1. the transition state for diffusion of H into the stepped Mo(321) surface, 1.8 H atoms/nm², between its most stable site up to 2.15 Å deep and that 2.15 to 4.3 Å deep: rev-vdW-DF2 lower of the two H vibrational frequencies perpendicular to the path (host atoms fixed) 1279 cm-1, frequency ν of the stiffer of the two H vibrations perpendicular to the diffusion path, host held fixed 1992 cm-1
2. subsurface interstitial H under the stepped Ir(211) surface, the most weakly bound atom of an adsorbed layer of 9.6 H atoms/nm² (7 per cell), with the others left on the surface, most stable site up to 2.15 Å deep: rev-vdW-DF2 H vib. freq. (fixed host, min. of 3 modes) 739 cm-1, middle of the three vibrational frequencies of H (host atoms fixed) 976 cm-1, largest of the three hydrogen vibration frequencies in the rigid-lattice approximation 1084 cm-1